Computed values

According to PBEsol, CaNiGa4 [Pmma] has a DOS within ~0.4 eV of E_F of 0.331 states/eV per atom, a G_H of 40.17 GPa, a polycrystalline Young's modulus (Hill) of 101.8 GPa, a Poisson's ratio (Voigt–Reuss–Hill average) of 0.267, a longitudinal wave speed c_L in a polycrystal of 4.521 km/s and a S-wave velocity of the polycrystalline material of 2.550 km/s.

At the PBEsol level, Fe4CoGa [Cm] shows a DOS within ~0.4 eV of E_F of 0.747 states/eV per atom, an electron spin polarization in an energy window around E_F of -20.11 % and a largest on-site spin moment of 2.385 μB.